| compound | symmetry | case | functional | remark | result |
|---|---|---|---|---|---|
| Ca1 Pd9 Zr2 | No. 123 | neutral V_Pd (site 3 of 4), simulation box of 24 atoms | optPBE-vdW | - | electronic density of states near the Fermi level (within about 0.4 eV) 0.341 states/eV per atom |
| Au1 Br3 K1 | No. 12 | - | optB88-vdW | - | CBM effective mass 0.34 m0 |
| C4 Hf2 Ta1 V1 | No. 166 | Ti_Hf, substitution level 1/8 | HSE12 | - | electronic density of states near the Fermi level (within about 0.4 eV) 0.238 states/eV per atom |
| Bi2 Hf1 Sb1 | No. 36 | - | SCAN | - | electronic density of states near the Fermi level (within about 0.4 eV) 0.480 states/eV per atom |
| Al2 C4 Ta5 Ti1 | No. 164 | - | r2SCAN meta-GGA | - | electronic density of states near the Fermi level (within about 0.4 eV) 0.232 states/eV per atom |
| A15 Nb3Ge | - | - | revTPSS | doubtful: the average over energy may be far from the value at the Fermi level itself, and can even change the other way | electronic density of states near the Fermi level (within about 0.4 eV) 1.110 states/eV per atom |
| N5 Ti2 V2 Zr1(0 0 1) slab | No. 139 | 10.6 Å slab | HSE06 hybrid DFT | - | calculated electronic band gap 0.00 eV |
| As2 Cr1 Mo1(0 1 0) slab | No. 26 | 18.7 Å slab | DFT-LDA | - | electronic density of states near the Fermi level (within about 0.2 eV) 0.965 states/eV per atom |
| Mg3 S3 Te1 Zn1 | No. 25 | - | B1WC | - | calculated electronic band gap 2.24 eV |
| Hf2TaSSe5 | - | neutral S-on-Se antisite (site 2 of 5) in a sheet, 27-atom cell | r2SCAN meta-GGA | - | WF 4.96 eV |
| Cu2 Mn1 Ni1(1 0 0) slab | No. 119 | 3.6 Å slab | r2SCAN meta-GGA | - | electronic density of states near the Fermi level (within about 0.2 eV) 0.474 states/eV per atom; maximum spin magnetic moment on a single atom 4.251 Bohr magnetons |
| Cu1 Rh1 Si2 Zr1 | No. 119 | Zn_Cu, substitution level 1/5 | DFT-LDA | - | electronic density of states near the Fermi level (within about 0.4 eV) 0.425 states/eV per atom |
| Ga5 Ru1 Sc1 | No. 123 | Hf_Sc, substitution level 1/4 | r2SCAN meta-GGA | - | electronic density of states near the Fermi level (within about 0.4 eV) 0.338 states/eV per atom |
| Fe1 Sb5 Zr10 | No. 5 | Sc_Zr (6-fold site), substitution level 1/20 | DFT (PBEsol) | - | electronic density of states near the Fermi level (within about 0.4 eV) 0.848 states/eV per atom; electron spin polarization in an energy window around E_F 0.50 %; maximum spin magnetic moment on a single atom 1.668 Bohr magnetons |
| Fe2 Ir1 | No. 12 | - | DFT (PBEsol) | doubtful: it relaxed to a cell whose proportions differ from the given one's by over 8% | electronic density of states near the Fermi level (within about 0.2 eV) 1.125 states/eV per atom; electron spin polarization in an energy window around E_F 4.19 %; G_Hill 115.1 GPa; isotropic Young's modulus in the Voigt–Reuss–Hill (VRH) scheme 286.6 GPa; maximum spin magnetic moment on a single atom 2.263 Bohr magnetons; ν_H 0.245 |
| Ta7Ir | Pm-3 | neutral Ir vacancy, 32-atom cell | MS-PBEl | - | electronic density of states near the Fermi level (within about 0.4 eV) 0.959 states/eV per atom |
| Nb1 O8 Ti2 W1 | No. 35 | neutral V_Ti (site 1 of 2), pure-element reservoirs, 24-atom supercell | HSE06 hybrid DFT | doubtful: it includes the strain energy of another functional's geometry | defect formation enthalpy ΔH_f 3.21 eV |
| Ag2 Au1 Sn1(1 0 0) slab | No. 119 | 8.6 Å slab | r2SCAN meta-GGA | - | WF 4.37 eV |
| As1 In1 Te1 Zn1(11-20) slab | No. 160 | 6.4 Å slab | DFT-LDA | doubtful: it includes the strain energy of another functional's geometry | surface energy per unit area 0.61 J m-2 |
| Mg1 Ni1 Si1 | No. 129 | Cu_Ni, substitution level 1/8 | MS-PBEl | doubtful: it includes the strain energy of another functional's geometry | substitutional energy 0.71 eV |
| Ag3 Rb1 Se2 | No. 164 | Br_Se, substitution level 1/12 | HSE06 hybrid DFT | - | a-axis lattice constant 5.967 Å; c-axis lattice parameter 6.613 Å; average of the 3 shortest interatomic distances from the doping site 2.950 Å; volume change per atom 1.098 % |
| Br6 K2 Rb1 Sb1 | No. 146 | Te_Br (site 2 of 2), substitution level 1/18 | HISS | - | calculated ε(lowest unoccupied) − ε(highest occupied) 1.794 eV; M_tot per cell 1 Bohr magnetons; maximum spin magnetic moment on a single atom 0.547 Bohr magnetons |
| Hf2 Rh4 Sc1 Zn1 | No. 166 | Cd_Zn, substitution level 1/4 | DFT (PBEsol) | - | electronic density of states near the Fermi level (within about 0.4 eV) 0.556 states/eV per atom |
| Cl3 Hf1 K1 | No. 194 | - | SCAN | doubtful | electronic density of states near the Fermi level (within about 0.4 eV) 0.334 states/eV per atom |
| Co1 Fe4 Pt3(1 0 0) slab | No. 139 | 7.5 Å slab | HISS | doubtful: the cells may be in different spin or electronic states, so their differences needn't come from the stated change | WF 4.55 eV |
| Ag2 Au1 Ni1 | No. 65 | - | AM05 | - | electronic density of states near the Fermi level (within about 0.4 eV) 0.969 states/eV per atom |
| Al3 Ba1 Cu2 | No. 63 | neutral V_Ba, pure-element reservoirs, 24-atom supercell | rev-vdW-DF2 | doubtful: it includes the strain energy of another functional's geometry | defect formation enthalpy ΔH_f 2.08 eV |
| Al4N2PAs | Cm | - | r2SCAN meta-GGA | - | a-axis lattice constant 6.049 Å; lattice constant b 3.482 Å; c-axis lattice parameter 11.90 Å; density 3.249 g/cm3; ⟨d_NN⟩ 2.036 Å; average distance from As to its 4 nearest neighbors 2.344 Å |
| Al2 Ga1 P3 | No. 9 | - | DFT (PBEsol) | - | direction-averaged hole mass m_h (harmonic mean) 0.299 m0; G_Hill 47.98 GPa; isotropic Young's modulus in the Voigt–Reuss–Hill (VRH) scheme 121.4 GPa; ν_H 0.266; H_V (empirical estimate) 7.244 GPa; longitudinal sound speed in the polycrystalline material 7.143 km/s |
| Al1 Cr4 V1 | No. 216 | Fe_Cr, substitution level 1/16 | HSE06 hybrid DFT | - | substitutional energy 0.34 eV |
| F6 Tl2 Zr1(10-10) slab | No. 164 | 21.0 Å slab | AM05 | - | ionization potential (IP) 7.20 eV |
| Ti2Pd3Ag | P4/mmm | neutral He interstitial, 24-atom cell | DFT (PBEsol) | - | electronic density of states near the Fermi level (within about 0.4 eV) 0.935 states/eV per atom |